r2SCAN+rVV10 run on HfO2:Ho (Pca2₁, 12.5% cation-site substitution, 3.12% of O sites vacant for charge balance), stress-free, one quasi-random Hf28Ho4O62 cell, uniform polarization reversal through the tetragonal structure (remark: not checked against measurements) finished: switching barrier = 40.4 meV per formula unit, energy of the reversed state relative to the start, with the dopants left in place = 36.0 meV per formula unit, spontaneous polarization (half the charge switched along c) = 37.7 μC/cm²
transition-state theory on r2SCAN+rVV10 with PBEsol's prefactor run on single Ag adatom on the W(211) surface (remark: this method missed its lab check on barriers; the slab's magnetism may be an artefact) finished: rate per path of hopping in the easiest direction (25 °C) = 6.3e+07 s⁻¹, rate per path of hopping in the easiest direction (100 °C) = 4.4e+08 s⁻¹, rate per path of hopping in the easiest direction (250 °C) = 4e+09 s⁻¹, rate per path of hopping in the easiest direction (400 °C) = 1.4e+10 s⁻¹
r2SCAN run on one boron atom introduced into the amorphous Ti37Al27C36 structure, in one cell, at the most stable site, with nearby atoms C 1.55, C 1.63, Ti 2.19, Al 2.32, Al 2.33, Ti 2.33, Ti 2.48 Å away (remark: a learned potential made the glass) finished: vibrational frequency of B in the fixed host (lowest of three modes) = 374 cm⁻¹, vibrational frequency of B in the fixed host (middle of three modes) = 581 cm⁻¹, vibrational frequency of B in the fixed host (highest of three modes) = 851 cm⁻¹
RPBE ΔSCF on r2SCAN+rVV10 geometries run on bare Ag(111), Zn atom (in C2H5Zn; bonded to C, and to 3 Ag of the surface) of the adsorbed product of the step ZnEt2 → ZnEt* + Et*, coverage 0.87 per nm² (remark: not checked against measurements; the product may have lower forms) finished: core-level Zn 2p3/2 binding-energy shift (relative to Zn bonded to 2 C in gaseous ZnEt2, after adding the adsorbate-free surface's work function) = -2.56 eV